| compound | symmetry | theory | mean atomic volume [Å³/atom] |
|---|---|---|---|
| BSbO4 | I41/amd | r²SCAN+D3(BJ)-ATM | 9 |